DFT results

- CoPt3Ni3, (010) film, about 7 Å thick (on the ordered crystal's own axes): BLYP magnetic moment 0.73 μB/atom
- ScZr2N3, (10-10)-cut slab, approximately 11 Å thick, {211} in cubic notation: r²SCAN work function 3.98 eV
- MoRhCo2 (space group P3m1, trigonal): HSE (remark: doubtful: it includes the strain energy of another functional's geometry) formation energy -0.02 eV/atom
- CaScNi2Al4 (space group Amm2): GGA-PBEsol formation energy -0.55 eV/atom
- Mo2SSe2Te (space group R3m, rhombohedral), neutral Te vacancy defect (Vac_Te), vs. pure elements, 24 atoms/cell: r²SCAN (remark: doubtful: it includes the strain energy of another functional's geometry) formation energy 1.77 eV
- YMnCrSi2 (space group I-4m2, tetragonal), La atom occupying an Y lattice site (La_Y), on 1 of 5 sublattice sites: GGA-PBEsol lattice constant a 3.912 Å, lattice constant c 10.37 Å, mean distance from the doped site to its 16 nearest neighbours 3.149 Å, change in volume per atom 2.347 %
- t-zirconium(IV) oxide, Pd atom occupying a Zr lattice site (Pd_Zr), on 1 of 16 sublattice sites: PBE0 calculated widest gap near the Fermi level 4.357 eV, calculated gap between filled and empty levels 4.357 eV [experiment: undoped ZrO2 (tetragonal, P42/nmc): band gap = 5.8 eV]
- LaAuSi (space group P-6m2), (11-20) surface, 8.6 Å film: GGA-PBEsol work function 3.66 eV
- (001)-oriented Pd8AuSn2 surface (space group C2/m, monoclinic), t_film = 12.1 Å: PET-OMAD-S (machine-learned potential) surface energy 1.38 J/m2
- L12 titanium trialuminide, Ag atom occupying a Ti lattice site (Ag_Ti), on 1 of 8 sublattice sites: BEEF-vdW substitution energy 2.08 eV
- MgZnS2 (space group Pmn21, orthorhombic), Cd atom occupying a Zn lattice site (Cd_Zn), on 1 of 16 sublattice sites: GGA-PBEsol substitution energy 0.35 eV
- Mo2ReSnS8 (space group Imm2), Fe substituting for Mo, 1 in 4: rev-vdW-DF2 density of states within about 0.4 eV of the Fermi level 0.276 states/eV per atom
- AlB2PAs2 (space group Imm2, orthorhombic), S atom occupying an As lattice site (S_As), on 1 of 18 sublattice sites: AM05 (remark: doubtful: it includes the strain energy of another functional's geometry) substitution energy 0.77 eV
- Cu2CdSnTe4 (space group I-42m), In substituting for Cd, 1 in 4: optB86b-vdW (remark: doubtful: it includes the strain energy of another functional's geometry) substitution energy 0.35 eV
- Ta2WS5Se (space group Cm, monoclinic), two-dimensional crystal, 1 ML: r2SCAN+rVV10 (remark: doubtful) work function 5.91 eV
- V15Rh (space group Pm-3m, cubic), Ti atom occupying a vanadium lattice site (Ti_V) (site 4 of 4), on 1 of 30 sublattice sites: PET-MAD-S 1.6 (machine-learned potential) substitution energy 0.18 eV
- Ta5W2CN6 (space group P3m1, trigonal), Nb atom occupying a Ta lattice site (Nb_Ta) (site 3 of 5), with 6.67% niobium: r²SCAN density of states within about 0.4 eV of the Fermi level 0.291 states/eV per atom
- Y2PtTe (space group R-3m), (11-20) surface, 4.1 Å film: r2SCAN+D3(BJ) calculated band gap 0.00 eV
- BaAu4Bi (space group F-43m, cubic), Ag atom occupying an Au lattice site (Ag_Au), on 1 of 16 sublattice sites: r²SCAN substitution energy 0.09 eV
- SnPb2P2Se6 (space group P3): GGA-PBEsol transverse speed of sound in a polycrystal 1.327 km/s, elastic Debye temperature 147.7 K
- Co2AlGe2 (space group P-3m1): HSE calculated band gap 0.00 eV
- Cd3Hg2SeTe4 (space group Imm2, orthorhombic): GGA-PBEsol formation energy -0.30 eV/atom
- Li2FeBr4 (space group Cmmm), Ga substituting for Fe, 1 in 4: r2SCAN+rVV10 substitution energy 0.37 eV
- Hg2MgO3 (space group Cmc21, orthorhombic): PBEsol+D3(BJ) volume 15.0 Å³/atom
- (110)-oriented VRh3Ga2 surface (space group P4/mmm, tetragonal), t_film = 8.0 Å: vdW-DF-C09 density of states within about 0.2 eV of the Fermi level 0.653 states/eV per atom
- (010)-oriented Mg2Zn2S3Te surface (space group Cm, monoclinic), t_film = 4.0 Å: HSE calculated smallest direct gap 4.043 eV
- Sr2Ag3In6 (space group P31m, trigonal), neutral Sr vacancy defect (Vac_Sr), vs. pure elements, 33 atoms/cell: HSE (remark: doubtful: it includes the strain energy of another functional's geometry) formation energy 2.74 eV
- (010)-oriented Cd3S2Se surface (space group Fdd2, orthorhombic), t_film = 6.3 Å: r²SCAN ionization potential 6.06 eV
- MgHgO2 (space group C2/c), (001) surface, 5.3 Å film: HISS ionization potential 7.18 eV
- (10-11)-oriented Pt2Ag3 surface (space group R-3m, rhombohedral), t_film = 4.8 Å: HSE (remark: doubtful) work function 4.96 eV
- Ge2Si (space group P31m, trigonal), Mn atom occupying a Si lattice site (Mn_Si), on 1 of 12 sublattice sites: HSE largest spin moment on one atom 3.842 μB
- Ge2Sb4Se3Te5 (space group Cm, monoclinic), I atom occupying a Se lattice site (I_Se) (next to 3 Sb), on 1 of 9 sublattice sites: optPBE-vdW calculated gap between filled and empty levels 0.000 eV